[r2SCAN] HfAsNBr2 [P21/m]: high-frequency relative permittivity = 5.39
[r2SCAN] monoclinic Mg6V4O21As2 [C2/m]: high-frequency relative permittivity = 3.62, minimum optical vibrational frequency = 70 cm⁻¹, highest zone-centre vibrational frequency including the LO shift = 1055 cm⁻¹, Pekar factor 1/ε∞ − 1/ε_0 = 0.225
[r2SCAN] orthorhombic VCaNaO4 [Cmcm]: high-frequency relative permittivity = 3.15, minimum optical vibrational frequency = 60 cm⁻¹, highest zone-centre vibrational frequency including the LO shift = 960 cm⁻¹, Pekar factor 1/ε∞ − 1/ε_0 = 0.240
[PBEsol] monoclinic Be2KBr3Cl2 [C2]: high-frequency relative permittivity = 2.99, min. optical phonon freq. (Γ point) = 36 cm⁻¹, highest zone-centre vibrational frequency including the LO shift = 639 cm⁻¹, total width of the hyperbolic bands = 211 cm⁻¹
[PBEsol] cubic AlLiCs2Cl6 [Fm-3m]: high-frequency relative permittivity = 3.13, min. optical phonon freq. (Γ point) = 59 cm⁻¹, highest zone-centre vibrational frequency including the LO shift = 371 cm⁻¹, average frequency ω_avg of the polar lattice vibrations = 102 cm⁻¹
[r2SCAN] Tl2HgBr4 [P4/mmm]: high-frequency relative permittivity = 5.58
[r2SCAN] tetragonal BePH [P4/nmm]: high-frequency relative permittivity = 5.22, min. optical phonon freq. (Γ point) = -115 cm⁻¹, highest zone-centre vibrational frequency including the LO shift = 2462 cm⁻¹
[r2SCAN] Mg6SbPN2 [Imm2]: high-frequency relative permittivity = 8.87, min. optical phonon freq. (Γ point) = -34 cm⁻¹, highest zone-centre vibrational frequency including the LO shift = 585 cm⁻¹
[r2SCAN] CaSO4 [I222]: high-frequency relative permittivity = 2.42, min. optical phonon freq. (Γ point) = 43 cm⁻¹, highest zone-centre vibrational frequency including the LO shift = 1233 cm⁻¹; vs measured: CaSO4 (anhydrite, Cmcm): electronic permittivity = 2.5 (polycrystal, at optical frequencies)
[r2SCAN] trigonal KY(CO3)2 (potassium yttrium carbonate) [P312]: high-frequency relative permittivity = 2.52, min. optical phonon freq. (Γ point) = 83 cm⁻¹, highest zone-centre vibrational frequency including the LO shift = 1576 cm⁻¹, average frequency ω_avg of the polar lattice vibrations = 143 cm⁻¹
[r2SCAN] monoclinic AlLiNa2F6 [P21/c]: high-frequency relative permittivity = 1.90, minimum optical vibrational frequency = 95 cm⁻¹, highest zone-centre vibrational frequency including the LO shift = 699 cm⁻¹, Pekar factor 1/ε∞ − 1/ε_0 = 0.381
[r2SCAN] tetragonal CdTl2Se2 [I-42d]: high-frequency relative permittivity = 10.40